Calculated properties

## LaRhSn2 (Cmcm), (100) surface, 11.3 Å film
HSE06 hybrid DFT results
remark: doubtful: it includes the strain energy of another functional's geometry
surface energy per unit area: 1.16 J m-2